Simulation summary

Crystal & System & Functional & Remark & Eigenvalue of A(²⁹Si) closest to zero [MHz] & Middle principal silicon-29 HFC value by magnitude [MHz] & ²⁹Si principal hyperfine coupling constant of largest magnitude [MHz] \\
\hline
4H-SiC & B on the C site complexed with Sc on the Si site, 4H polytype, charge -1, spin 1/2, on the hexagonal site of C and the quasi-cubic site of Si, about Cs symmetry, nucleus: Si with 3 C at 1.88 to 1.89 Å and 1 B at 1.91 Å, 1.91 Å from the atom with the most spin & HSE06 & the isotropic part lacks core polarization & 25.3 & 30.8 & 34.0 \\